{"compound": "BaMgSe2", "space_group": "Pnma", "system": "(101) surface", "method": "r2SCAN meta-GGA", "ionization energy [eV]": 4.7}
{"compound": "TbGeSe3", "space_group": "P21/c, #14", "method": "r²SCAN+D4", "remark": "4f moments left out", "net magnetic moment μ [μB per atom]": 0.0}
{"compound": "SnNa4Se4", "space_group": "P-421c, #114", "method": "r²SCAN+rVV10", "ρ [g/cm^3]": 3.70, "E_hull (compound itself excluded from the hull) [meV per atom]": -32, "cohesive energy of the solid [eV atom⁻¹]": 3.17, "experiment": "SnNa4Se4 (tetragonal): density = 3.607 g/cm³ (single crystal, calculated from X-ray cell)"}
{"compound": "KRbSe2", "space_group": "P-62m, #189", "method": "r²SCAN+rVV10", "volume [Å^3/atom]": 36}